DFT results

## Ru(Me-amd)(CO)2 adsorbed on Ru(0001), Me-amd: N,N'-dimethylacetamidinate
rev-vdW-DF2 results
internal Ru-C bond length of the adsorbate: 1.88 Å
longest intra-adsorbate C-O bond length: 1.26 Å
internal Ru-O bond length of the adsorbate: 2.16 Å